DFT results

Compound, Case, Functional, Maximum spin magnetic moment on a single atom [μB]
MgFeClBr3, two-dimensional structure, DFT-PBE, 3.466